| Crystal | Symmetry | System | Method | Result |
|---|---|---|---|---|
| hexagonal ZrFe₆Ge₆ | P6/mmm, No. 191 | FM ordering | PBE | calculated energy band gap 0.00 eV |
| alpha-beryllium diiodide | - | - | PBEsol+D3(BJ)+SOC | calculated direct band gap 3.625 eV |